Computed values

BiSbS3, 2D sheet
functional: HSE06@PBE
calculated minimum direct energy gap: 1.773 eV

HfZrO4 (Cmmm, no. 65)
functional: HSE06@PBE
calculated minimum direct energy gap: 5.593 eV

B1 RbCl, biaxially strained by -3% in the (001) plane
functional: GW (G0W0 from PBE)
calculated minimum direct energy gap: 7.863 eV
measured: unstrained RbCl (NaCl structure, Fm-3m): band gap 8.5 eV

1T-SnSe2 (P-3m1), +2% biaxial strain in the (0001) plane, other dimensions held
functional: PBEsol+D3(BJ)
remark: doubtful: the gap is so narrow that the bands may be crossed or inverted
calculated minimum direct energy gap: 0.350 eV
measured: unstrained SnSe2 (CdI2 type, P-3m1): smallest direct gap 1.97 eV (single crystal, 77 K, allowed direct transitions, optical absorption edge)

cubic NaTaO3
functional: hybrid DFT (HSE06)
calculated minimum direct energy gap: 4.609 eV
measured: NaTaO3 (perovskite, Pnma): band gap 4.0 eV (powder, solid-state synthesis at 850 °C)

LaTiSbO6 (P312, no. 149)
functional: GW (G0W0 from PBE)
calculated minimum direct energy gap: 4.733 eV

Sc3GaN4 (P4/mmm, no. 123), +3.6% [100]/[001] shear strain
functional: PBE0
calculated minimum direct energy gap: 1.883 eV

BaSc2SnO6 (R32, no. 155)
functional: HSEsol
calculated minimum direct energy gap: 2.522 eV

Cs2TeSe2 (Cmc21), -0.8% uniaxial strain along [010]
functional: r²SCAN0
calculated minimum direct energy gap: 2.401 eV

CdGeSb2Te5 (P3m1, no. 156)
functional: DFT (PBE)
calculated minimum direct energy gap: 0.367 eV

Pb2ScTaO6 (P4/mmm, no. 123)
functional: GW (G0W0 from PBE)
calculated minimum direct energy gap: 2.873 eV

CdZn3Te4 (P3m1, no. 156)
functional: PBE0
calculated minimum direct energy gap: 2.341 eV

LaYO3 (P3m1, no. 156)
functional: PW91
calculated minimum direct energy gap: 4.457 eV

Li4SrN2 (I41/amd)
functional: DFT (PBEsol)
calculated minimum direct energy gap: 1.238 eV

InAlAsSb (Pmm2, no. 25), +3.6% [001] uniaxial strain
functional: hybrid DFT (HSE06)
calculated minimum direct energy gap: 0.573 eV

AlBN2 (P3m1), at 20 GPa
functional: GW (G0W0 from PBE)
calculated minimum direct energy gap: 6.587 eV